Calculated properties

We ran r2SCAN on Ba6Ru3O14 (P3) and found that its elongation ratio of the Wulff shape is 1, its flatness of the Wulff polyhedron is 1.06, its area fraction of the dominant facet family in the Wulff shape is 50 %, its area-averaged γ of the equilibrium crystal shape (ECS) is 0.42 J m-2, its ΔE_f (5 nm particle) is -2.072 eV per atom and its particle sphericity from the Wulff construction is 0.91.

When Tl7Hg2 (P-3m1) is calculated with r²SCAN+rVV10, the elongation ratio of the Wulff shape is 1, the flatness of the Wulff polyhedron is 1.03, the area-averaged γ of the equilibrium crystal shape (ECS) is 0.50 J m-2, the ΔE_f (5 nm particle) is 0.105 eV per atom, the particle sphericity from the Wulff construction is 0.97 and the A({0001})/A_total from the Wulff construction is 1 %.

We ran r2SCAN on Rb2Ba3Mo3Re2O20 (I41/a) and found that its elongation ratio of the Wulff shape is 1, its flatness of the Wulff polyhedron is 2.37, its area fraction of the dominant facet family in the Wulff shape is 48 %, its area-averaged γ of the equilibrium crystal shape (ECS) is 0.30 J m-2, its ΔE_f (5 nm particle) is -2.419 eV per atom and its particle sphericity from the Wulff construction is 0.82.

We ran r2SCAN on CsTb7Ni4Cu12Si14Sb2 (P4mm) and found that its elongation ratio of the Wulff shape is 1, its flatness of the Wulff polyhedron is 5, its area fraction of the dominant facet family in the Wulff shape is 73 %, its area-averaged γ of the equilibrium crystal shape (ECS) is 0.61 J m-2, its ΔE_f (5 nm particle) is -0.526 eV per atom and its particle sphericity from the Wulff construction is 0.62.